According to r²SCAN, LaCu2Au10 (space group Fmmm) has a permittivity at 633 nm (ε1) of -9.8 and a permittivity at 633 nm (ε2) of 14.
According to r²SCAN, Rh4GeAs3 (space group Pm) has a permittivity at 633 nm (ε1) of 12 and a permittivity at 633 nm (ε2) of 23.